r²SCAN predicts that SrYRh6B4 in Pmmm has a bulk modulus K of 207 GPa.
r²SCAN gives Ba2Sr2PdAu2 in C2/m a spectral width of the hyperbolic regime of 0.00 eV and a mean interband ε″ (800–2500 nm) of 24.
r²SCAN gives LaIrAs₂ in Cmcm a resistivity × MFP, worst axis of 48.7 ×10⁻¹⁶ Ω m².
r²SCAN predicts that Cu₄ZnGe in Cmcm has a Ge quadrupolar coupling magnitude of 29.8 MHz and a highest-frequency Ge NQR line of 4.82 MHz.
r²SCAN+U predicts that V₅O₄(BO₃)₂ in P2₁2₁2 has a me*[100] of 3.1 mₑ, an electron m* (∥ c) of 15 mₑ and an effective mass of electrons along the crystallographic b axis of 41 mₑ.
HSE predicts that BaW(PO₄)₂ in C2/m has a largest unsigned sphere-projected magnetic moment among tungsten sites of 0.91 Bohr magnetons.
r²SCAN+U gives TiSnNbO₆ in P-31c a magnetic moment of 0.0 μB/atom.
r²SCAN gives NaHgRhF₆ in P-31c an in-plane (ab) hole effective mass of 25 mₑ and a c-axis hole effective mass of 15 mₑ.
r²SCAN predicts that ScMgAl₄ in F-43m has a real permittivity ε′ at 633 nm of -12 and an imaginary part of the dielectric constant at a wavelength of 633 nm of 29.
r²SCAN + SOC gives MgZn4(Se2O4)(Se2O5)2(SeO3)2 in P1 a r2SCAN-calculated gap including spin-orbit effects of 2.39 eV.
r²SCAN+rVV10 shifted to the HSE06 gap gives C₁₇H₁₃BrClNO in P-1 a refractive index extrapolated to infinite wavelength of 1.89, an ε∞ of 3.59, a n at 589 nm of 1.97, a long-wavelength birefringence of 0.380, a birefringence at 589 nm of 0.449 and an Abbe value of 15.
r²SCAN predicts that LuCdSn in I4/mmm has a dNN(Lu–Sn) of 3.02 Å and a first-neighbor distance r(Cd–Cd) of 3.05 Å.
r²SCAN predicts that Sc₂ZrPtO in P4/mmm has a ħω_p (intraband, unscreened) of 4.02 eV, a minimum Drude plasma frequency over polarization directions of 3.62 eV, a position of the lowest plasmon resonance of 9.42 eV, a percentage of solar radiation absorbed by an opaque slab of 46 %, a daylight transmission at 10 nm thickness of 26 % and a spectral width of the hyperbolic regime of 0.00 eV.
r²SCAN predicts that Ta₅Ga₂Al in I4/mcm has a resistivity × MFP, worst axis of 34.0 ×10⁻¹⁶ Ω m².
r²SCAN predicts that Li2CdGeS4 in Pmn21 has an electron effective mass m* of 0.31 mₑ.
r²SCAN + SOC gives Pb2TeI2 in P-3m1 a VB spin splitting of 0.00 meV, a spin-splitting coefficient αVB of 0.00 eV Å, a spin splitting of the conduction band of 0.00 meV and a linear spin-splitting coefficient of the conduction band of 0.00 eV Å.